First-principles data

Calculations on V_O with added F near the a-SiO2/a-InGaZnO4 interface (model 2) (depth in a-InGaZnO4 = 1.3 Å, relative to interface 2) with r2SCAN (remark: one site in one model; a lower structure may be missing; not checked against measurements) yield an EB, positive when bound, relative to interstitial F 7.0 Å deep in amorphous InGaZnO4, EF = E_VBM of amorphous InGaZnO4 of 1.28 eV, an E_bind (> 0 if bound) relative to interstitial F 7.0 Å into amorphous InGaZnO4, EF at mid-gap (a-InGaZnO4) of 1.83 eV and a fluorine binding energy with respect to interstitial F 7.0 Å into amorphous InGaZnO4 (positive = bound), Fermi level at the conduction-band minimum of amorphous InGaZnO4 of 1.83 eV.
Calculations on WF6 adsorbed on a full inhibitor layer of acetic acid (bound by AcOH → C2H3O2* + ½ H2; 5.6 per nm²), less one molecule per cell, on clean TiN(100) (1.78 nm² surface unit cell, gas-phase pressure of 10 Pa) with transition-state theory on optB88-vdW//r2SCAN+rVV10 (remark: not checked against measurements; with estimated vibrations) yield a log10 θeq of the intact molecule at 400 °C, neglecting reactions of 0.0.
With B3LYP-D4/C-PCM, we obtain for the aqueous species Si(SiH3)(OH)2–SiH3 (prior to attack on the bond marked by the dash) a Si–Si distance to the leaving group of 2.353 Å.
With LC-ωPBE-D3(BJ)/SMD//B3LYP-D4, we obtain for the aqueous cleavage of the Ge-Si bond of Ge(SiH3)(OH)2-SiH3 (a cluster model of SiGe) by H2F3⁻ (3 further explicit waters, etchant at 1 mol/L, direct path with no adduct) (remark: this method missed its lab check) a relative Gibbs energy of the pre-reactive complex (25 °C, separated reactants as zero) of 20.6 kJ mol⁻¹, a G_rel(TS1) for Ge-F formation, Ge-Si scission and H transfer (T = 25 °C, separated reactants = 0) of 155.4 kJ mol⁻¹, a Gibbs free energy of the intermediate (bond cleaved, new group on the central atom) relative to the separated reactants at 25 °C of 149.6 kJ mol⁻¹, a Gibbs energy ΔG at 25 °C of transition state 2 (2 hydrogen transfers) referenced to infinitely separated reactants of 150.9 kJ mol⁻¹ and a Gibbs free energy change from the separated reactants to the product complex at 25 °C of -8.4 kJ mol⁻¹.
With r2SCAN+rVV10, we obtain for the reaction O-H* + Hf(NMe2)4 → O-Hf(NMe2)3* + HNMe2 (Hf(NMe2)4 = tetrakis(dimethylamido)hafnium) at a full inhibitor layer of pivalic acid (bound by tBuCOOH + OH* → C5H9O2* + H2O; 2.8 per nm²) on amorphous SiO2 with 4.1 OH/nm² (1.45 nm² periodic slab model) (remark: not checked against measurements; an unconfirmed saddle; one patch of a glass that a learned potential made; the slab has a lower form) a TS energy relative to separated reactants of -0.37 eV and a reaction barrier from the adsorbed state of 0.36 eV.
Calculations on a regular Al-O bond near the interface of Al2O3 on Al0.25Ga0.75N(0001) (1.6 Å into the amorphous Al2O3 from interface 1, the Ga face, (0001), of Al0.25Ga0.75N against Al2O3, total charge 0, reaction: among the atoms of Al-O + HF, a step that breaks O-Al, Al-F, O-H and Al-F and forms O-H, O-Al, Al-F and Al-F) with r2SCAN+rVV10 (remark: one path at one site in one model; not checked against measurements) yield a ΔE_rxn of 2.18 eV.
With ωB97X-D3(BJ), we obtain for gaseous CMe4⁺ (doublet, cation of: neopentane) a lowest sum of Hirshfeld atomic charges over one CH3 group of 0.17 e, a maximum Hirshfeld partial charge among the CH3 groups of 0.36 e, a Hirshfeld charge on the C atom not bonded to H of 0.12 e, a minimum Hirshfeld spin population on a single CH3 group of 0.09, a max. Hirshfeld spin population per CH3 group of 0.53 and a net Hirshfeld spin on the carbon centre with no bonded hydrogen neighbours of 0.21.
Calculations on the aqueous cleavage of the Si-O bond of SiF2-O in the ring SiF2O(SiH2O)4 (a cluster model of SiO2) by HF2⁻ (plus 3 explicit H2O, etchant conc. 1 M, proceeding associatively) with ωB97M-V/SMD//B3LYP-D4 (remark: this method missed its lab check) yield a free energy of the Si–O bond-breaking transition state TS4 relative to the isolated reactants at 25 °C of -4.7 kJ mol⁻¹ and a Gibbs free energy change from the separated reactants to the product complex at 25 °C of -17.4 kJ mol⁻¹.